Calculated properties

We ran r²SCAN+rVV10 on ScCa2LiSe4 (Cmmm) and found that its lowest optical vibration is 76 cm⁻¹, its highest vibration at Γ, with the longitudinal shift is 296 cm⁻¹ and its frequency of Li in step with its own copies is 144 cm⁻¹.
We ran r²SCAN+rVV10 on ScBiN2 (R-3m) and found that its lowest optical vibration is 48 cm⁻¹ and its highest vibration at Γ, with the longitudinal shift is 544 cm⁻¹.
When BeLiBr3 (C2/m) is calculated with r²SCAN+rVV10, the lowest optical vibration is 46 cm⁻¹, the highest vibration at Γ, with the longitudinal shift is 583 cm⁻¹, the total width of the hyperbolic ranges is 338 cm⁻¹ and the lowest polar vibration is 129 cm⁻¹.
When SnMgNa2Te4 (I-42m) is calculated with r²SCAN+rVV10, the lowest optical vibration is 52 cm⁻¹, the highest vibration at Γ, with the longitudinal shift is 276 cm⁻¹ and the frequency of Na in step with its own copies is 89 cm⁻¹.